Calculated properties

At the r2SCAN level, neutral Ir_Fe in V-Fe-Ir compound V6FeIr (Pm-3, #200) (32-atom cell, from the pure elements) (remark: doubtful: the reference from which the result counts may be unsound) shows an E_f of -2.0 eV.
At the PET-OMat-S (machine-learned potential) level, neutral Sc_In in scandium indium aluminum nitride Sc3InAl2N6 (Pmmm, #47) (48-atom cell, from the pure elements) shows an E_f of -4.7 eV.
According to BEEF-vdW, neutral Ga_i in calcium palladium gallium germanide CaPd2GaGe (P4/nmm, #129) (30-atom cell, from the pure elements) (remark: doubtful: it includes the strain energy of another functional's geometry) has an E_f of 2.0 eV.
According to PBEsol, neutral Y_Sc in Y-Sc-Cu compound YScCu (P4/nmm, #129) (24-atom cell, from the pure elements) has an E_f of 0.4 eV.
According to mBEEF, neutral V_Pb (next to 2 S and 4 Se) in Pb5S2Se3 (Immm, #71) (30-atom cell, from the pure elements) (remark: doubtful: it includes the strain energy of another functional's geometry) has an E_f of 2.1 eV.
According to LDA, neutral V_Sr in Sr-Mg-Rh compound SrMgRh4 (F-43m, #216) (24-atom cell, from the pure elements) (remark: doubtful: it includes the strain energy of another functional's geometry) has an E_f of 3.3 eV.
According to r²SCAN+D4, neutral V_Al (site 2 of 3) in indium aluminum phosphide In4Al3P7 (R3m, #160) (42-atom cell, from the pure elements) (remark: doubtful: a label or description may not fit the structure that was computed) has an E_f of 4.7 eV.
At the LDA level, neutral Mg_i in Mg-Zn-In compound Mg5Zn2In (Fmmm, #69) (32-atom cell, from the pure elements) (remark: doubtful: it includes the strain energy of another functional's geometry) shows an E_f of 0.7 eV.
At the rev-vdW-DF2 level, neutral Ru_Sc in Sc-Ru-Pt-Sn compound ScRuPtSn (I-4m2, #119) (32-atom cell, from the pure elements) (remark: doubtful: it includes the strain energy of another functional's geometry) shows an E_f of 3.2 eV.
At the r2SCAN level, neutral Lu_Ba in barium lutetium iridium oxide Ba2LuIrO6 (Fm-3m, #225) (30-atom cell, from the pure elements) (remark: doubtful) shows an E_f of -0.2 eV.
According to SOGGA, neutral Sb_As (next to 1 Ga and 3 In) in In6GaAs2Sb5 (Cm, #8) (42-atom cell, from the pure elements) (remark: doubtful: it includes the strain energy of another functional's geometry) has an E_f of 0.2 eV.
According to HSE06, neutral V_S (next to 1 Hg, 2 Mg and 1 Zn) in magnesium mercury zinc sulfide Mg2HgZn3S6 (Cm, #8) (36-atom cell, from the pure elements) has an E_f of 2.6 eV.